Calculated properties

compound & functional & remark & 0 K dissociation energy [eV] \\
\hline
gas-phase dissociation Ir(EtCp)(C2H4)⁺ → Ir(C2H4)⁺ + EtCp & ωB97M-V//ωB97X-D3(BJ) & not checked against measurements & 4.73 \\
gas-phase fragmentation of the Ga(SiH$_3$)$_3$⁻ anion to Ga(SiH$_3$)$_2$⁻ and neutral SiH$_3$ & ωB97M-V//ωB97X-D3(BJ) & not checked against measurements & 2.33 \\
gas-phase dissociation Ta(OEt)⁻ → Ta + OEt⁻ & ωB97M-V//ωB97X-D3(BJ) & not checked against measurements; includes a large, rough spin-orbit shift; an atom's spin-orbit lowering may be too small & 2.95 \\
the gas-phase dissociation OsO2⁻ → OsO + O⁻ & ωB97M-V//ωB97X-D3(BJ) & not checked against measurements; a ground state's spin is unsure; spin-contaminated; lacks the spin-orbit correction & 7.71 \\
the gas-phase dissociation BF2(OH2)⁺ → BF(OH2) + F⁺ & ωB97M-V//ωB97X-D3(BJ) & not checked against measurements; a ligand is only loosely held, with no true bond & 16.72 \\
reaction AlCl(NH2)2⁺(g) → AlCl(NH2)⁺(g) + NH2(g) & ωB97M-V//ωB97X-D3(BJ) & not checked against measurements & 2.37 \\
gas-phase dissociation ZrCp(NH2)2⁺ → Zr(NH2)2⁺ + Cp & ωB97M-V//ωB97X-D3(BJ) & not checked against measurements & 4.98 \\
dissociation of gaseous IrBr$_2$⁺ into IrBr and Br⁺ & ωB97M-V//ωB97X-D3(BJ) & not checked against measurements; includes a large, rough spin-orbit shift; a ground state's spin is unsure & 5.23 \\
removal of a neutral OH fragment from Lu(OH)$_2$⁺ in vacuum to leave Lu(OH)⁺ & ωB97M-V//ωB97X-D3(BJ) & not checked against measurements & 5.10 \\
gas-phase dissociation ZnMe(OCH2CF3)⁻ → Zn(OCH2CF3) + CH3⁻ & ωB97M-V//ωB97X-D3(BJ) & not checked against measurements & 3.35 \\
gas-phase dissociation ZnEt(NEtMe)⁺ → Zn(NEtMe)⁺ + C2H5 & ωB97M-V//ωB97X-D3(BJ) & not checked against measurements & 3.00 \\
gas-phase dissociation AlHMeCl⁺ → AlHCl⁺ + CH3 & ωB97M-V//ωB97X-D3(BJ) & not checked against measurements & 1.08 \\